{"compound": "WC-type MoN", "method": "optB88-vdW", "density of states at the Fermi level [states/eV per atom]": 0.557, "mean Fermi velocity [10⁵ m/s]": 6.208}